Calculated properties

With TPSS, we obtain for monoclinic PbSi7C8 in Pm (remark: doubtful: it includes the strain energy of another functional's geometry) a formation energy per atom of 0.0 eV per atom.
With PBEsol, we obtain for HfZrS2Se2 in P1 (P1 order with 50% unlike pairs) a formation energy per atom of -1.1 eV per atom.
With PET-OMat-S (machine-learned potential), we obtain for trigonal AgCrTe2 in P-3m1 a formation energy per atom of -0.1 eV per atom.
Calculations on PdSi2 in I4/mcm with PBEsol yield a formation energy per atom of -0.2 eV per atom.
With PBEsol, we obtain for rhombohedral KVS2 in R3m a formation energy per atom of -1.1 eV per atom.
With LAK, we obtain for Ti2InN MAX phase (remark: doubtful: it includes the strain energy of another functional's geometry) a formation energy per atom of -1.1 eV per atom.
With PBE, we obtain for SiGe5N8 in Pm a formation energy per atom of -0.2 eV per atom.
Calculations on rhombohedral Nb2RuNiSi2 in R-3m with vdW-DF-cx yield a formation energy per atom of -0.1 eV per atom.
Calculations on rhombohedral ordered ZnPbAs1.5P0.5 in R3m with PBEsol yield a formation energy per atom of 0.0 eV per atom.
Calculations on orthorhombic LuYZrTa in Pmm2 with r2SCAN yield a formation energy per atom of 0.2 eV per atom.
With PET-OMAD-S (machine-learned potential), we obtain for hexagonal Re3N2S3 in P-62m a formation energy per atom of 0.5 eV per atom.
With PBE, we obtain for trigonal HfRu3Nb2N6 in P3m1 (remark: doubtful: it includes the strain energy of another functional's geometry) a formation energy per atom of -0.3 eV per atom.
With PBEsol, we obtain for tetragonal HfGeO4 (hafnium germanate) in P-4m2 a formation energy per atom of -2.5 eV per atom.
With PW91, we obtain for hexagonal WSn2 in P6422 (remark: doubtful: it includes the strain energy of another functional's geometry) a formation energy per atom of 0.5 eV per atom.
With LDA, we obtain for tetragonal SrTiO3 (STO) in P4mm a formation energy per atom of -3.5 eV per atom. When SrTiO3 (Pm-3m) is measured, the formation enthalpy is -398.9 kcal/mol.
Calculations on orthorhombic ordered Ge0.5Si0.5O2 in Pmn21 with PBE yield a formation energy per atom of -2.1 eV per atom.
Calculations on trigonal ordered Si1.5Ge0.5C in P3m1 with PBEsol yield a formation energy per atom of 0.0 eV per atom.
Calculations on orthorhombic CaPbTi2O5Te in Amm2 with PBE yield a formation energy per atom of -2.3 eV per atom.
With rev-vdW-DF2, we obtain for monoclinic LiTiV2O6 in Cm (remark: doubtful: it includes the strain energy of another functional's geometry) a formation energy per atom of -2.6 eV per atom.
With MACE-MPA-0 (machine-learned potential), we obtain for cubic AlAgO3 in Pm-3m a formation energy per atom of 0.0 eV per atom.
With r2SCAN, we obtain for W2F5 in Imma (remark: doubtful: it includes the strain energy of another functional's geometry) a formation energy per atom of -1.4 eV per atom.
Calculations on rhombohedral AgCu4CoSn2 in R3m with PBEsol yield a formation energy per atom of 0.1 eV per atom.
Calculations on rhombohedral CoPd in R-3m with RPBE (remark: doubtful: it includes the strain energy of another functional's geometry) yield a formation energy per atom of 0.1 eV per atom.
Calculations on hexagonal ordered Co2Ge0.5Sn0.5 in P-6m2 with r2SCAN (remark: doubtful: it includes the strain energy of another functional's geometry) yield a formation energy per atom of 0.2 eV per atom.